First-principles data

LuGaO3 (P63/mmc) by vdW-DF2 -> calculated band gap 1.8 eV